Calculated properties

ScPtGe (space group Pnma) was studied in r²SCAN, where its intensity reflection coefficient at 450 nm equals 43 %, its intensity reflection coefficient at 550 nm equals 41 %, its intensity reflection coefficient at 633 nm equals 44 % and its intensity reflection coefficient at 650 nm equals 45 %.